According to r2SCAN+rVV10, a free-standing (101) slab of tetragonal (P42/nmc) ZrO₂ with 5 cation layers (indexing cell 3.6 Å × 3.6 Å × 5.2 Å, O-to-NH substitution density of 4 per 45 Å² per side) (remark: not checked against measurements; sensitive to the arrangement of H) has an average bond length of 4-fold coordinated O at the surface with the higher vacuum level of 2.20 Å and a mean Bader charge q_B of oxygen with 4 cation neighbours at the face where the vacuum level is higher of -1.36 e.
According to r2SCAN+rVV10, a free-standing (100) slab of polar orthorhombic (Pca21) Hf₀.₅Zr₀.₅O₂ with 6 cation layers (both faces modified, each with 1 × (2 Cl replacing one O) per 26 Å² cell, Hf and Zr occupying alternate planes, polar along c) (remark: not checked against measurements) has an average M–O_4c bond length on the positive polar face of 2.19 Å and a mean Bader charge q_B of μ_4-O at the surface on the positive side of the polarization of -1.34 e.
According to r2SCAN+rVV10, an unsupported (011) thin film of polar orthorhombic HfO₂ (space group Pmn21) with a thickness of 5 metal-atom layers (indexing cell 3.4 Å × 5.1 Å × 3.8 Å, O-to-NH substitution density of 2 per 43 Å² per side) (remark: not checked against measurements; it may have no barrier to the lower form; only metastable) has an average M–O_4c bond length on the positive polar face of 2.20 Å and a mean Bader charge q_B of μ_4-O at the surface on the positive side of the polarization of -1.34 e.